Simulation summary

r²SCAN+rVV10 gives wurtzite GaN doped with 8.33% Y on the cation sites ((0001) film, -1% biaxial strain, one Ga44Y4N48 SQS, single-domain) (remark: not checked against measurements) an elastic tensor component C11 of 335 GPa, an elastic tensor component C12 of 149 GPa, an elastic tensor component C13 of 115 GPa, an elastic tensor component C33 of 350 GPa and an elastic tensor component C44 of 83 GPa.
r²SCAN+rVV10 predicts that Al,Ti-codoped polar orthorhombic (Pca2_1) ZrO2 with Al on 12.5% and Ti on 6.25% of the cation sites and compensating vacancies on 3.12% of the O sites (at zero stress, single quasirandom Zr26Al4Ti2O62 supercell without domain walls, tensor axes: 1 long axis, 3 along P (P = 0 in fluorite)) (remark: not checked against measurements) has an elastic tensor component C11 of 267 GPa, an elastic tensor component C22 of 339 GPa, an elastic tensor component C33 of 320 GPa, an elastic tensor component C23 of 116 GPa, an elastic tensor component C13 of 68 GPa and an elastic tensor component C12 of 116 GPa.
r²SCAN predicts that polar o-ZrO2 co-doped on the cation sublattice with Y (12.5%) and Ta (12.5%) (at zero stress, single quasirandom Zr24Y4Ta4O64 supercell without domain walls, tensor axes: 1 long axis, 3 along P (P = 0 in fluorite)) (remark: not checked against measurements) has an elastic tensor component C11 of 298 GPa, an elastic tensor component C22 of 367 GPa, an elastic tensor component C33 of 356 GPa, an elastic tensor component C23 of 117 GPa, an elastic tensor component C13 of 83 GPa and an elastic tensor component C12 of 113 GPa.
r²SCAN+rVV10 predicts that wurtzite Al0.83Sc0.17N doped with 2.08% Lu on the cation sites (σ = 0, monodomain, single SQS configuration, Al39Sc8LuN48) (remark: not checked against measurements) has an elastic tensor component C11 of 344 GPa, an elastic tensor component C12 of 145 GPa, an elastic tensor component C13 of 126 GPa, an elastic tensor component C33 of 280 GPa and an elastic tensor component C44 of 106 GPa.
r²SCAN predicts that polar Pca2₁ Hf0.5Zr0.5O2 containing Mg on 3.12% of cation sites together with compensating O-site vacancies on 1.56% of O sites (coherently strained (001) film, -2% biaxial, disorder represented by one Zr16Hf15MgO63 quasirandom cell, single ferroelectric domain, 1-axis long, 3-axis parallel to the fluorite-referenced polarization) (remark: not checked against measurements) has an elastic tensor component C11 of 429 GPa, an elastic tensor component C22 of 401 GPa, an elastic tensor component C33 of 422 GPa, an elastic tensor component C23 of 150 GPa, an elastic tensor component C13 of 133 GPa and an elastic tensor component C12 of 189 GPa.
r²SCAN gives polar orthorhombic HfO2 (space group 29) with a cation-site Si fraction of 6.25% (coherently strained (001) film, -3% biaxial, disorder represented by one Hf30Si2O64 quasirandom cell, single ferroelectric domain, 1-axis long, 3-axis parallel to the fluorite-referenced polarization) (remark: not checked against measurements) an elastic tensor component C11 of 460 GPa, an elastic tensor component C22 of 388 GPa, an elastic tensor component C33 of 381 GPa, an elastic tensor component C23 of 161 GPa, an elastic tensor component C13 of 136 GPa and an elastic tensor component C12 of 203 GPa.
r²SCAN+rVV10 gives wurtzite-structure AlN containing 16.7 at.% calcium and 16.7 at.% titanium relative to total cations ((0001) film, +3% biaxial strain, one Al32Ca8Ti8N48 SQS, single-domain) (remark: not checked against measurements) an elastic tensor component C11 of 257 GPa, an elastic tensor component C12 of 109 GPa, an elastic tensor component C13 of 107 GPa, an elastic tensor component C33 of 186 GPa and an elastic tensor component C44 of 99 GPa.
r²SCAN gives polar orthorhombic (Pca21) Hf0.5Zr0.5O2 with La on 6.25% of the cation sites and compensating vacancies on 1.56% of the O sites ((001) film at -3% biaxial strain, one quasi-random Hf15Zr15La2O63 cell, single domain, axis 1 the long one and 3 along the polarization as counted from fluorite) (remark: not checked against measurements) an elastic tensor component C11 of 420 GPa, an elastic tensor component C22 of 361 GPa, an elastic tensor component C33 of 396 GPa, an elastic tensor component C23 of 155 GPa, an elastic tensor component C13 of 147 GPa and an elastic tensor component C12 of 188 GPa.
r²SCAN+rVV10 gives polar Pca2₁ Hf0.5Zr0.5O2 containing Ga on 6.25% of cation sites together with compensating O-site vacancies on 1.56% of O sites (coherently strained (001) film, +2% biaxial, disorder represented by one Hf15Zr15Ga2O63 quasirandom cell, single ferroelectric domain, 1-axis long, 3-axis parallel to the fluorite-referenced polarization) (remark: not checked against measurements) an elastic tensor component C11 of 230 GPa, an elastic tensor component C22 of 358 GPa, an elastic tensor component C33 of 361 GPa, an elastic tensor component C23 of 116 GPa, an elastic tensor component C13 of 74 GPa and an elastic tensor component C12 of 69 GPa.
r²SCAN+rVV10 gives polar orthorhombic (Pca21) HfO2 with N on 6.25% of the anion sites and compensating vacancies on 3.12% of the O sites (no applied stress, Hf32O58N4 model cell, single-domain crystal, axis convention: 1 the longest axis, 3 parallel to P on the fluorite-referenced branch) (remark: not checked against measurements) an elastic tensor component C11 of 382 GPa, an elastic tensor component C22 of 437 GPa, an elastic tensor component C33 of 433 GPa, an elastic tensor component C23 of 145 GPa, an elastic tensor component C13 of 116 GPa and an elastic tensor component C12 of 151 GPa.
GGA-PBEsol predicts that wurtzite AlN doped with 16.7% Lu on the cation sites ((0001) film, +3% biaxial strain, one Al40Lu8N48 SQS, single-domain) (remark: not checked against measurements) has an elastic tensor component C11 of 280 GPa, an elastic tensor component C12 of 110 GPa, an elastic tensor component C13 of 114 GPa, an elastic tensor component C33 of 202 GPa and an elastic tensor component C44 of 110 GPa.
LDA gives polar Pca2₁ HfO2 containing Er on 12.5% of cation sites together with compensating O-site vacancies on 3.12% of O sites (at zero stress, single quasirandom Hf28Er4O62 supercell without domain walls, tensor axes: 1 long axis, 3 along P (P = 0 in fluorite)) (remark: not checked against measurements) an elastic tensor component C11 of 364 GPa, an elastic tensor component C22 of 397 GPa, an elastic tensor component C33 of 399 GPa, an elastic tensor component C23 of 142 GPa, an elastic tensor component C13 of 132 GPa and an elastic tensor component C12 of 161 GPa.
r²SCAN predicts that polar orthorhombic (Pca21) Hf0.5Zr0.5O2 with Ti on 6.25% of the cation sites ((001) film at -2% biaxial strain, one quasi-random Hf15Zr15Ti2O64 cell, single domain, axis 1 the long one and 3 along the polarization as counted from fluorite) (remark: not checked against measurements) has an elastic tensor component C11 of 435 GPa, an elastic tensor component C22 of 406 GPa, an elastic tensor component C33 of 417 GPa, an elastic tensor component C23 of 147 GPa, an elastic tensor component C13 of 127 GPa and an elastic tensor component C12 of 184 GPa.
r²SCAN predicts that wurtzite GaN doped with 33.3% Y on the cation sites (σ = 0, monodomain, single SQS configuration, Ga32Y16N48) (remark: not checked against measurements) has an elastic tensor component C11 of 233 GPa, an elastic tensor component C12 of 124 GPa, an elastic tensor component C13 of 115 GPa, an elastic tensor component C33 of 214 GPa and an elastic tensor component C44 of 63 GPa.
GGA-PBEsol predicts that polar Pca2₁ Hf0.5Zr0.5O2 containing Gd on 6.25% of cation sites together with compensating O-site vacancies on 1.56% of O sites (coherently strained (111) film, -1% biaxial, disorder represented by one Hf15Zr15Gd2O63 quasirandom cell, single ferroelectric domain, 1-axis long, 3-axis parallel to the fluorite-referenced polarization) (remark: not checked against measurements) has an elastic tensor component C11 of 378 GPa, an elastic tensor component C22 of 375 GPa, an elastic tensor component C33 of 368 GPa, an elastic tensor component C23 of 130 GPa, an elastic tensor component C13 of 127 GPa and an elastic tensor component C12 of 159 GPa.
GGA-PBEsol predicts that polar orthorhombic (Pca21) Hf0.5Zr0.5O2 with Ga on 12.5% of the cation sites and compensating vacancies on 3.12% of the O sites ((111) film at 0% biaxial strain, one quasi-random Hf14Zr14Ga4O62 cell, single domain, axis 1 the long one and 3 along the polarization as counted from fluorite) (remark: not checked against measurements) has an elastic tensor component C11 of 308 GPa, an elastic tensor component C22 of 346 GPa, an elastic tensor component C33 of 354 GPa, an elastic tensor component C23 of 121 GPa, an elastic tensor component C13 of 93 GPa and an elastic tensor component C12 of 123 GPa.
r²SCAN gives polar Pca2₁ HfO2 containing Er on 6.25% of cation sites together with compensating O-site vacancies on 1.56% of O sites (coherently strained (111) film, +2% biaxial, disorder represented by one Hf30Er2O63 quasirandom cell, single ferroelectric domain, 1-axis long, 3-axis parallel to the fluorite-referenced polarization) (remark: not checked against measurements) an elastic tensor component C11 of 260 GPa, an elastic tensor component C22 of 371 GPa, an elastic tensor component C33 of 373 GPa, an elastic tensor component C23 of 108 GPa, an elastic tensor component C13 of 63 GPa and an elastic tensor component C12 of 91 GPa.
HSE06 predicts that La,Ti-codoped polar orthorhombic (Pca2_1) Hf0.5Zr0.5O2 with La on 6.25% and Ti on 3.12% of the cation sites and compensating vacancies on 1.56% of the O sites (at zero stress, single quasirandom Zr15Hf14La2TiO63 supercell without domain walls, tensor axes: 1 long axis, 3 along P (P = 0 in fluorite)) (remark: not checked against measurements) has an elastic tensor component C11 of 276 GPa, an elastic tensor component C22 of 367 GPa, an elastic tensor component C33 of 362 GPa, an elastic tensor component C23 of 114 GPa, an elastic tensor component C13 of 77 GPa and an elastic tensor component C12 of 103 GPa.
LDA predicts that wurtzite GaN with Zn on 8.33% of the cation sites and Si on 8.33% of the cation sites ((0001) film at -2% biaxial strain, one quasi-random Ga40Zn4Si4N48 cell, single domain) (remark: not checked against measurements) has an elastic tensor component C11 of 395 GPa, an elastic tensor component C12 of 169 GPa, an elastic tensor component C13 of 113 GPa, an elastic tensor component C33 of 446 GPa and an elastic tensor component C44 of 91 GPa.
LDA gives polar orthorhombic (Pca21) ZrO2 with Gd on 6.25% of the cation sites and compensating vacancies on 1.56% of the O sites ((001) film at -2% biaxial strain, one quasi-random Zr30Gd2O63 cell, single domain, axis 1 the long one and 3 along the polarization as counted from fluorite) (remark: not checked against measurements; the polar phase is strongly distorted) an elastic tensor component C11 of 278 GPa, an elastic tensor component C22 of 448 GPa, an elastic tensor component C33 of 433 GPa, an elastic tensor component C23 of 174 GPa, an elastic tensor component C13 of 94 GPa and an elastic tensor component C12 of 214 GPa.
LDA predicts that wurtzite-structure GaN containing 8.33 at.% zinc and 8.33 at.% titanium relative to total cations ((0001) film, -2% biaxial strain, one Ga40Zn4Ti4N48 SQS, single-domain) (remark: not checked against measurements) has an elastic tensor component C11 of 368 GPa, an elastic tensor component C12 of 170 GPa, an elastic tensor component C13 of 121 GPa, an elastic tensor component C33 of 407 GPa and an elastic tensor component C44 of 81 GPa.
r²SCAN+rVV10 gives polar orthorhombic (Pca21) ZrO2 with Ti on 3.12% of the cation sites (stress-free, one quasi-random Zr31TiO64 cell, single domain, axis 1 the long one and 3 along the polarization as counted from fluorite) (remark: not checked against measurements) an elastic tensor component C11 of 351 GPa, an elastic tensor component C22 of 380 GPa, an elastic tensor component C33 of 369 GPa, an elastic tensor component C23 of 119 GPa, an elastic tensor component C13 of 97 GPa and an elastic tensor component C12 of 131 GPa.
GGA-PBEsol gives wurtzite AlN with Ca on 6.25% of the cation sites and compensating vacancies on 2.08% of the N sites (stress-free, one quasi-random Al45Ca3N47 cell, single domain) (remark: not checked against measurements) an elastic tensor component C11 of 316 GPa, an elastic tensor component C12 of 118 GPa, an elastic tensor component C13 of 88 GPa, an elastic tensor component C33 of 261 GPa and an elastic tensor component C44 of 95 GPa.
HSE06 predicts that wurtzite AlN doped with 33.3% Sb on the cation sites (σ = 0, monodomain, single SQS configuration, Al32Sb16N48) (remark: not checked against measurements) has an elastic tensor component C11 of 246 GPa, an elastic tensor component C12 of 97 GPa, an elastic tensor component C13 of 78 GPa, an elastic tensor component C33 of 265 GPa and an elastic tensor component C44 of 73 GPa.